DFT results

Within GFN1-xTB (tight binding), Bi3InSe3Te3 [R3m] (remark: without LO-TO splitting) is found to have an ω_max(Γ) of 225 cm⁻¹.
Within r2SCAN, ordered Cs2S0.5Se0.5 [R-3m] (remark: without LO-TO splitting) is found to have an ω_max(Γ) of 150 cm⁻¹.
Within LDA, L12 TiPt3 [Pm-3m] (at 12 GPa) (remark: without LO-TO splitting) is found to have an ω_max(Γ) of 209 cm⁻¹.
Within PBEsol, perovskite lanthanum lutetium oxide ((001) biaxial strain, ε = +1%) (remark: without LO-TO splitting) is found to have an ω_max(Γ) of 614 cm⁻¹.
α-tin(II) sulfide was studied in PET-OMat-S (machine-learned potential) (remark: without LO-TO splitting), where its ω_max(Γ) equals 274 cm⁻¹.
B19 MoIr [Pmma] (-3% uniaxial strain along [001]) was studied in MACE-MPA-0 (machine-learned potential) (remark: without LO-TO splitting), where its ω_max(Γ) equals 209 cm⁻¹.
HgGaBr4 [P-1] (at 4.5 GPa) was studied in HSE06+D3(BJ) (remark: without LO-TO splitting), where its ω_max(Γ) equals 313 cm⁻¹.
Sr2CaNi3Si6 [C2/m] was studied in SevenNet-0 (machine-learned potential) (remark: without LO-TO splitting), where its ω_max(Γ) equals 311 cm⁻¹.
Within HSE06, MgCd3Zn2Se6 [P3m1] ((11-20) biaxial strain, ε = +2.4%) (remark: without LO-TO splitting) is found to have an ω_max(Γ) of 297 cm⁻¹.
MoPt3 [Pm-3m] (on the lattice of CrPt3) was studied in r2SCAN (remark: without LO-TO splitting), where its ω_max(Γ) equals 193 cm⁻¹.
ZrV2O4 [Imma] (on the lattice of TiV2O4) was studied in MACE-MPA-0 (machine-learned potential) (remark: doubtful; without LO-TO splitting), where its ω_max(Γ) equals 759 cm⁻¹.
Pt2CdGa2 [P-3m1] was studied in PET-OMat-S (machine-learned potential) (remark: without LO-TO splitting), where its ω_max(Γ) equals 201 cm⁻¹.
HfV2C2 [R-3m] was studied in HSE06 (remark: without LO-TO splitting), where its ω_max(Γ) equals 653 cm⁻¹.
Within LDA, MgY3N [Pm-3m] (remark: without LO-TO splitting) is found to have an ω_max(Γ) of 365 cm⁻¹.
Hf3Zn [P4/mmm] was studied in HSE06 (remark: without LO-TO splitting), where its ω_max(Γ) equals 166 cm⁻¹.
CaGe [Cmcm] (in the unit cell of CaSn) was studied in PBEsol (remark: without LO-TO splitting), where its ω_max(Γ) equals 157 cm⁻¹.
Au3AlGa2O6 [C2/m] (in the unit cell of Ag3AlGa2O6) was studied in PBEsol (remark: without LO-TO splitting), where its ω_max(Γ) equals 671 cm⁻¹.
Ra2YMoO6 [Fm-3m] ((001) biaxial strain, ε = +0.75%) was studied in r2SCAN (remark: without LO-TO splitting), where its ω_max(Γ) equals 740 cm⁻¹.
RbScO2 [P63/mmc] (uniaxial [1-100] strain of +2%) was studied in r2SCAN (remark: without LO-TO splitting), where its ω_max(Γ) equals 593 cm⁻¹.
Within PET-MAD-S 1.6 (machine-learned potential), TaZr2Si3C6 [P3m1] (remark: without LO-TO splitting) is found to have an ω_max(Γ) of 816 cm⁻¹.
Within PBEsol, Zn2Ge [Fm-3m] (remark: without LO-TO splitting) is found to have an ω_max(Γ) of 168 cm⁻¹.
YGe3 [Cmcm] (+1% uniaxial strain along [010]) was studied in r2SCAN (remark: without LO-TO splitting), where its ω_max(Γ) equals 252 cm⁻¹.
Within r2SCAN, BaGa3In [I4mm] (in the unit cell of BaGa3Al) (remark: without LO-TO splitting) is found to have an ω_max(Γ) of 195 cm⁻¹.
FeAu3 [I4/mmm] was studied in SevenNet-l3i5 (machine-learned potential) (remark: without LO-TO splitting), where its ω_max(Γ) equals 196 cm⁻¹.